First-principles data

1. InGaZnO4 in the amorphous state, Ga atom (bonded to 4 O; 2.66 Å from the defect) at interstitial H (charge +1; as a hydroxyl; nearest metals In at 2.4 Å, Zn at 2.5 Å, Zn at 2.6 Å, In at 2.6 Å and Ga at 2.7 Å): r²SCAN (remark: not checked against measurements; a learned potential made the glass; without the cell's charged background, about 0.2 eV higher per unit of positive charge; with the core hole its sign may differ) initial-state contribution to the Ga 1s binding energy shift from the average over Ga atoms in the defect-free film 0.26 eV, initial-state contribution to the Ga 1s binding energy shift, referenced to the same atom with no defect present 0.18 eV
2. amorphous 1:1:2 indium-gallium-zinc oxide, Ga atom (bonded to 4 O; 3.88 Å from the defect) at an O vacancy holding one H (charge +1; as H on metal; the missing O was bonded to 1 In and 2 Zn; nearest metals Zn at 1.8 Å, In at 2.0 Å, Zn at 2.8 Å, Zn at 2.9 Å and Zn at 3.0 Å): r²SCAN (remark: not checked against measurements; a learned potential made the glass; without the cell's charged background, about 0.2 eV higher per unit of positive charge; with the core hole its sign may differ) initial-state contribution to the Ga 1s binding energy shift from the average over Ga atoms in the defect-free film 0.09 eV, initial-state contribution to the Ga 1s binding energy shift, referenced to the same atom with no defect present -0.03 eV
3. amorphous In-Ga mixed oxide with a molar In-to-Ga ratio of 3:1, Ga atom (bonded to 4 O; 3.49 Å from the defect) at an O vacancy (charge +2; the missing O was bonded to 3 In and 1 Ga; nearest metals In at 2.4 Å, In at 2.4 Å, In at 2.7 Å, Ga at 3.0 Å and Ga at 3.5 Å): r²SCAN (remark: not checked against measurements; a learned potential made the glass; includes a lasting rearrangement of the glass; without the cell's charged background, about 0.2 eV higher per unit of positive charge; with the core hole its sign may differ) initial-state contribution to the Ga 1s binding energy shift from the average over Ga atoms in the defect-free film -0.21 eV, initial-state contribution to the Ga 1s binding energy shift, referenced to the same atom with no defect present 0.04 eV
4. amorphous Ga-Zn mixed oxide with a molar Ga-to-Zn ratio of 1:2, Ga atom (with a share of the trapped electrons; neighbours O at 1.82, 1.96 and 1.97 Å; nearest metal Ga at 2.42 Å; 1.64 Å from the defect) at an O vacancy (charge 0; the missing O was bonded to 2 Ga and 2 Zn; nearest metals Ga at 1.6 Å, Ga at 1.7 Å, Zn at 2.6 Å, Zn at 2.8 Å and Zn at 3.3 Å): r²SCAN (remark: not checked against measurements; a learned potential made the glass; includes a lasting rearrangement of the glass; with the core hole its sign may differ) initial-state contribution to the Ga 1s binding energy shift from the average over Ga atoms in the defect-free film 0.28 eV, initial-state contribution to the Ga 1s binding energy shift, referenced to the same atom with no defect present 0.04 eV